DFT results

Calculations on the Sn-on-Ge or Sn-on-Si substitutional defect at the interface of SiO2 on (001) Si0.75Ge0.25 (1.66×10¹⁴ cm⁻²) with r2SCAN (remark: energies inside the oxide are probably several eV too high; an idealized interface; this method failed its lab check) yield a relative energy (Ge site in bulk-like Si0.75Ge0.25 vs. main interface site) of 0.14 eV, a relative energy (Si site in bulk-like Si0.75Ge0.25 vs. main interface site) of 0.12 eV, a ΔE (replacing Si in Si0.75Ge0.25 atomic layer 6, with respect to the main interface site) of 0.13 eV, an E(Si site, Si0.75Ge0.25 atomic layer 3) − E(main interface site) of 0.06 eV, an E(Ge site, Si0.75Ge0.25 atomic layer 3) − E(main interface site) of 0.00 eV and an energy difference ΔE for Si-site substitution in the first Si0.75Ge0.25 atomic layer, measured from the main interface site of 1.70 eV.